Within DFT-r2SCAN, a Zn atom (bonded to 4 O at 1.98 to 2.07 Å) in amorphous Ga-Zn-O with Ga:Zn = 1:5 (defect-free, quenched sample 6) (remark: such values missed their lab check; a learned potential made the glass) is found to have a C_Q (e²qQ/h) of ⁶⁷Zn of 14.0 MHz and a quadrupole asymmetry parameter η of 0.76. A P$_{\mathrm{i}}$ center in NbSi$_{2}$ (space group No. 180) (most stable site, P next to 4 Si and 4 Nb, P taken from P2 gas) was studied in RPBE on rescaled r²SCAN geometries (remark: not checked against measurements), where its dissolution energy neglecting zero-point vibrations equals 2.38 eV and its ZPE-corrected solution energy (ZPE from r2SCAN) equals 2.42 eV. the gas-phase dissociation NbF5(NCMe)⁺ (rearranged) → NbF4(NCMe)⁺ + F (NCMe: acetonitrile) was studied in ωB97M-V//ωB97X-D3(BJ) (remark: not checked against measurements), where its fragmentation energy at 0 K equals 0.48 eV. Within DFT-r2SCAN, one Ar atom captured by the Ta monovacancy in TaN (space group No. 189) (the lowest of the inequivalent Ta sites, Ar next to 3 N and 1 Ta, including the vacancy's formation, Ar taken from Ar gas, removed Ta referred to the pure element) (remark: not checked against measurements) is found to have a dissolution energy neglecting zero-point vibrations of 9.23 eV and an E$_{sol}$ (with ZPE) of 9.28 eV. InAlP2 (P-4m2) with Mg on 6.25% of the Al sites (6.8×10²⁰ cm⁻³) (ordered alloy, periodic array of neutral dopants, at the undoped r2SCAN lattice, no spin-orbit coupling) was studied in TASK on r²SCAN geometries (remark: the same calculation in HSE06 missed its lab check; the band edge that is followed isn't the host's outermost in this method), where its calculated ΔE$_{g}$ on doping (host-like band edges) equals 0.004 eV. EtSH adsorbed on α-quartz SiO2(10-10) with 7.6 vicinal silanols per nm² (coverage 0.76 per nm², intact) was studied in rev-vdW-DF2//r²SCAN+rVV10 (remark: the same calculation in r2SCAN+rVV10 missed its lab check), where its adsorption energy, negative when adsorption is favourable equals -0.46 eV. the reaction NH3* + F* → NH2* + HF* on Ir(211) precovered with 12.8 F per nm² (1.09 nm² cell) was studied in RPBE//rev-vdW-DF2 (remark: it binds differently on the clean surface), where its transition-state energy relative to that on the clean surface, both referenced to the gas phase equals 1.01 eV. The La$_{\mathrm{Al}}$–Hf$_{\mathrm{Al}}$ center in alpha-Al$_{2}$O$_{3}$ (space group No. 167) (charge +2, spin 1/2, about C1 symmetry, nucleus: O with 3 Al at 1.87 to 1.94 Å, 1 O at 2.08 Å and 1 La at 2.21 Å, 2.08 Å from the atom with the most spin) was studied in r²SCAN on HSE06 geometries (remark: in a test radical the isotropic part was over 25% off the all-electron value), where its ¹⁷O isotropic hyperfine coupling constant equals -84.3 MHz and its ¹⁷O dipolar hyperfine coupling T (A∥ = a$_{iso}$ + 2T) equals -59.7 MHz.